DFT results

At the optPBE-vdW level, NbVO5(100) surface (P4/nmm) (13.5 Å film) shows an ionisation energy of 7.74 eV. At the r2SCAN level, Ti3AgAl4 (P2/m) shows an average DOS within approximately ±0.4 eV of the Fermi level of 0.671 states/eV per atom.